First-principles data

When LiCaCl₃ (R3c) is calculated with r2SCAN0, the atomic volume is 23.2 Å^3/atom. We ran r2SCAN+rVV10 on BaAg₄TeSe₂ (P4/mmm) and found that its density ρ is 7.27 g/cc, its ΔE vs. competing phases is 44 meV/atom and its cohesive energy is 3.49 eV per atom. When CrO(SO₄) (C2/c) is calculated with r2SCAN+rVV10, the density ρ is 3.46 g/cc, the ΔE vs. competing phases is 36 meV/atom, the cohesive energy is 4.73 eV per atom and the DOS(EF) is 0.06 per eV per atom. When ThIrAs (I4₁md) is calculated with PBE, the magnetic moment is 0.00 μB/atom. We ran r2SCAN on CrMnB₂ (Amm2) and found that its enthalpy of formation is -0.43 eV per atom. We ran r2SCAN+rVV10 on Cs₅SbBrCl (R3m) and found that its enthalpy of formation is -1.26 eV per atom. When Hf₂WOs₃ (P6₃/mmc) is calculated with PBE, the atomic volume is 17.2 Å^3/atom. We ran r2SCAN on Gd3TlB4 (P-6m2) and found that its enthalpy of formation is -0.47 eV per atom. We ran PBE on Li₂EuTe₂ (P3̄m1) and found that its magnetic moment is 1.40 μB/atom. We ran r2SCAN on K₉Y₄Sb₇ (R3m) and found that its density ρ is 2.99 g/cc, its ΔE vs. competing phases is 216 meV/atom and its cohesive energy is 2.78 eV per atom. When Ra₂Ba₃Br₁₀ (Amm2) is calculated with HSE06, the computed smallest direct gap is 4.96 eV. When BeCN₂ (P4₂/mmc) is calculated with HSE06, the enthalpy of formation is -0.38 eV per atom. We ran r2SCAN on VCl2F (Fddd) and found that its magnetic moment is 0.00 μB/atom. We ran r2SCAN on Co₂As (Amm2) and found that its maximum magnetic moment on an individual atom is 1.62 μB, its saturation magnetisation μ_0M_s is 0.00 T, its absolute value of the spin polarization at EF is 0.0 % and its energy of the lowest non-ferromagnetic order relative to the ferromagnetic state is -37 meV per magnetic atom. When Mn₇As₈ (P3̄m1) is calculated with r2SCAN, the magnetic moment is 1.59 μB/atom. When ZrNbSi (P6̄2m) is calculated with r2SCAN, the magnetic moment is 0.06 μB/atom. When NaLiO (P6̄2m) is calculated with r2SCAN, the enthalpy of formation is -1.56 eV per atom. We ran r2SCAN on Rb2NaIrBr6 (P-3m1) and found that its modulus of elasticity in shear is 5 GPa and its elastic modulus is 13 GPa. When FeV₃O₉ (C2/c) is calculated with r2SCAN+U, the enthalpy of formation is -2.19 eV per atom. When Ti₃BC (R3̄m) is calculated with r2SCAN, the magnetic moment is 0.00 μB/atom. We ran r2SCAN+U on Al₂MoF₉ (P3̄m1) and found that its atomic volume is 13.4 Å^3/atom. When KTaSe₃ (Pna2₁) is calculated with r2SCAN, the density ρ is 5.33 g/cc and the cohesive energy is 4.39 eV per atom. We ran r2SCAN+rVV10 on TiSnS₃ (R3̄) and found that its density ρ is 3.99 g/cc and its cohesive energy is 4.55 eV per atom. We ran r2SCAN on Ba₇Ir₄ (I4̄3m) and found that its enthalpy of formation is 0.14 eV per atom. We ran PBE on Rb2Pd3S4 (Fmmm) and found that its enthalpy of formation is -0.75 eV per atom. When Ir₂MnAl (P4/mmm) is calculated with r2SCAN, the maximum magnetic moment on an individual atom is 3.84 μB, the saturation magnetisation μ_0M_s is 0.00 T, the absolute value of the spin polarization at EF is 0.0 % and the energy of the lowest non-ferromagnetic order relative to the ferromagnetic state is -63 meV per magnetic atom. When U₃TiGe₅ (P6₃/mcm) is calculated with r2SCAN, the density ρ is 10.23 g/cc, the ΔE vs. competing phases is -68 meV/atom, the cohesive energy is 5.04 eV per atom and the DOS(EF) is 0.88 per eV per atom. When ThAu2 (P6/mmm) is calculated with r2SCAN+rVV10, the magnetic moment is 0.00 μB/atom. We ran PBE on CeZn₂ (Imma) and found that its enthalpy of formation is -0.29 eV per atom. We ran r2SCAN on BeHPO₄·5H₂O (P1) and found that its atomic volume is 8.0 Å^3/atom. When La₄Sn₂BrCl₃ (P3m1) is calculated with HSE06, the computed smallest direct gap is 0.86 eV. When guyanaite (CrO₂H) (Pnnm) is calculated with PBE, the magnetic moment is 0.00 μB/atom.